When an O atom (bonded to 3 In; 2.63 Å from the defect) at an O vacancy holding two H (charge +2; as one H on metal and a hydroxyl; the missing O was bonded to 2 In and 1 Ga; nearest metals Ga at 1.9 Å, In at 2.0 Å, In at 2.3 Å, Ga at 3.3 Å and Zn at 3.6 Å) in a-InGaZnO4 (cooling rate 3 K/ps) is calculated with LAK on r2SCAN geometries (remark: such values missed their lab check; a learned potential made the glass), the nuclear quadrupole coupling constant C_Q of ¹⁷O is 4.08 MHz.